DFT-PBEsol gives InAl3As2Sb2 (Cm) a hole effective mass m_h* harmonically averaged over directions of 0.171 m_0, a shear modulus (VRH average) of 29.09 GPa, a VRH Young's modulus of 74.68 GPa, a ν (Hill average) of 0.284, a theoretical Vickers hardness (H_v, empirical model) of 4.392 GPa and an isotropic aggregate V_P of 4.630 km/s.

BLYP predicts that a neutral interstitial N atom (N(i)) in ScBa2P2 (C2/c) (30-atom supercell) has a N(E) within ~0.4 eV of E_F of 0.594 states/eV per atom.

HSE06+D3(BJ) gives Te substituting for Se (next to 3 Pt) in HfPtS2Se2 (P3m1) (1 in 8) a substitution energy E_sub of 0.25 eV.

DFT-PBEsol predicts that the (010) surface plane of Ni4La3Si2 (C2/m) (d_slab = 4.0 Å) has a calculated E_gap of 0.00 eV.

r²SCAN+rVV10 predicts that MgLaCu2Al (I-4m2) has a N(E) within ~0.4 eV of E_F of 0.714 states/eV per atom.

DFT-HSE06 predicts that the (010) surface plane of Ta3Zr2Si4 (P21/c) (d_slab = 10.2 Å) has a workfunction of 3.60 eV.

DFT-PBEsol gives ordered Mg0.25Cd0.75S0.25Te0.75 (P3m1) a heat of formation of -0.57 eV/atom.

HISS gives the (001) surface plane of SnCu8 (I4/mmm) (d_slab = 5.6 Å) (remark: doubtful: it includes the strain energy of another functional's geometry) a surface energy of 1.29 J/m^2.

DFT-r2SCAN predicts that the (0001) surface plane of Ir3Ru (P63/mmc) (d_slab = 10.9 Å) has a mean nearest-neighbor separation of 2.651 angstrom, a film thickness t from the outermost nuclear positions of 8.618 angstrom and a shortest interatomic distance d_min of 2.635 angstrom.

vdW-DF3-opt1 gives an atomically thin sheet of Hf3S2Se3Te (Cm) (2-layer-thick film) (remark: doubtful) an E_vac − E_CBM of 5.07 eV.

DFT (LDA) gives B replacing Ga (B(Ga)) (next to 1 P and 3 Sb) in Al2Ga4P3Sb3 (Pm) (on 1 of 8 sublattice sites) (remark: doubtful: it includes the strain energy of another functional's geometry) a substitution energy E_sub of 1.06 eV.

DFT-PBEsol predicts that the (11-20) surface plane of VWZr2C4 (R3m) (d_slab = 7.9 Å) has a workfunction of 3.68 eV.

DFT-r2SCAN predicts that SrAgAuSnS4 (C2) has a polycrystalline shear wave velocity of 1.361 km/s and a Debye temperature from elastic constants of 156.1 K.

SG4 predicts that Zn replacing Pd (Zn(Pd)) (site 3 of 4) in keithconnite (Pd20Te7) (on 1 of 20 sublattice sites) (remark: doubtful: it includes the strain energy of another functional's geometry) has a substitution energy E_sub of 0.06 eV.

r²SCAN-L gives CrK2FrO4 (I-42m) a max. atomic spin moment m_s of 0.848 Bohr magnetons.

DFT-r2SCAN gives the (100) surface of SrNiSi3 (I4mm) (8.3 Å film) a mean nearest-neighbor separation of 2.467 angstrom, a film thickness t from the outermost nuclear positions of 6.588 angstrom and a shortest interatomic distance d_min of 2.214 angstrom.